revPBE predicts that orthorhombic aluminum antimonide [Cmcm] (+3% axial strain along [010] at fixed cross-section) (remark: doubtful) has a total energy per atom referenced to zero strain of 1.404 meV per atom.